{"compound": "InMgBiCl₆", "space_group": "P-31c", "method": "r²SCAN+rVV10", "elastic constant (C11) [GPa]": 40.1, "elastic constant (C12) [GPa]": 26.6, "elastic constant (C13) [GPa]": 15.6, "elastic constant (C33) [GPa]": 16.6, "elastic constant (C44) [GPa]": 8.1, "elastic constant (C15) [GPa]": 4.3}
{"compound": "GaRhCrTi", "space_group": "F-43m", "method": "HSE06", "calculated band gap [eV]": 0.00}
{"compound": "SnBaS₂", "space_group": "Pnma", "method": "r²SCAN+rVV10", "energy above hull [meV/atom]": 59, "cohesive energy [eV/atom]": 4.43, "density [g/cm³]": 4.46, "formation energy with spin-orbit coupling [eV/atom]": -1.467, "experiment": "SnBaS2 (monoclinic, P21/c): density = 4.6298 g/cm³ (from X-ray cell)"}
{"compound": "Sn₅Rb₆I₆F₁₀", "space_group": "C2/m", "method": "HSE06", "calculated band gap [eV]": 2.15}